crystal; symmetry; theory; ΔH_mix relative to Si₃GeO₈ (C2/m) and Hf₃GeO₈ (C2/m) [meV/atom]; hole effective mass mh* harmonically averaged over directions [m0]
ordered HfSi₀.₅Ge₀.₅O₄; P-1, triclinic; DFT-PBEsol; 62.86; 1.980